Simulation summary

trivalent carbon defect bonded to three silicon atoms near the interface of SiO2 on the polar faces of 4H-SiC, 0.8 Å into the 4H-SiC from interface 2, the C face, (000-1), of 4H-SiC against SiO2, total charge 0, reaction: C-H + HCl → C-Cl + H2 by hybrid DFT (HSE06) (remark: one path at one site in one model; not checked against measurements) → initial-state energy EIS referenced to the isolated neutral passivated dangling bond and HCl(g) 0.39 eV, saddle-point energy measured from the neutral passivated site and a gas-phase HCl molecule at infinite separation 6.85 eV, energy of the reaction end point, taking the isolated charge-neutral passivated site plus HCl(g) as zero 2.89 eV, ΔE(∞), reactants and products each at infinite separation 2.76 eV
Si dangling bond with two Ge back bonds and one O back bond near the interface between a HfO2/SiO2 stack and Si0.75Ge0.25(001) strained to the Si lattice constant, 0.4 Å into the Si0.75Ge0.25 from interface 4, the lower (001) face of Si0.75Ge0.25 against SiO2, total charge 0, reaction: among the atoms of Si-H + HCl, a step that breaks Si-H, O-H and Hf-Cl and forms Si-Cl and H-H by hybrid DFT (HSE06) (remark: one path at one site in one model; not checked against measurements) → initial-state energy EIS referenced to the isolated neutral passivated dangling bond and HCl(g) -1.42 eV, ΔE(∞), reactants and products each at infinite separation -0.69 eV